1. amorphous InGaZnO4, O atom (bonded to 1 In, 1 Ga and 2 Zn; 3.43 Å from the defect) at interstitial H (charge +1; as a hydroxyl; nearest metals Ga at 2.6 Å, In at 2.6 Å, Zn at 2.6 Å, Zn at 2.9 Å and Ga at 3.2 Å): r²SCAN (remark: such values missed their lab check; a learned potential made the glass; includes a lasting rearrangement of the glass) oxygen-17 quadrupolar coupling C_Q 3.23 MHz, asymmetry η_Q of the quadrupole coupling tensor 0.55